DFT results

bixbyite indium(III) oxide, Cd at the In position (CdIn), charge 0, spin 1/2, on the In site with 6 O at a mean 2.19 Å, about C2 symmetry, nucleus: Cd with 6 O at 2.14 to 2.35 Å, part of the defect, 2.14 Å from the atom with the most spin; PBEsol on HSE06 geometries (remark: the isotropic part lacks core polarization); isotropic hyperfine parameter a(¹¹¹Cd): 274 MHz; ¹¹¹Cd dipolar hyperfine constant A_dip (A∥ = A_iso + 2A_dip): 49.3 MHz
zinc-blende gallium phosphide, Cd at the Ga position paired with O at the P position (CdGa–OP), charge -1, spin 1/2, about C3v symmetry, nucleus: Cd with 1 O at 2.43 Å and 3 P at 2.52 Å, part of the defect, 3.49 Å from the atom with the most spin; PBEsol on HSE06 geometries (remark: this charge is never the stable one; probably depends on the cell's size; rough, as it's sensitive to the k-mesh; the isotropic part lacks core polarization); isotropic hyperfine parameter a(¹¹¹Cd): -177 MHz; ¹¹¹Cd dipolar hyperfine constant A_dip (A∥ = A_iso + 2A_dip): -14.3 MHz